We ran HSE06 at r2SCAN's lattice on C<sub>Si</sub>-Hf<sub>Si</sub> in beta-silicon nitride (defect charge +1, C1 point symmetry) and found that its average distance between the defect C atom and 3 neighboring N atoms is 1.368 Å.